First-principles data

1. ordered Al$_{0.5}$Ga$_{0.5}$Sb (#115): DFT-PBEsol (remark: doubtful: it includes the strain energy of another functional's geometry) ΔH$_{mix}$ relative to GaSb (F$\bar{4}$3m) and AlSb (F$\bar{4}$3m) 3.956 meV per atom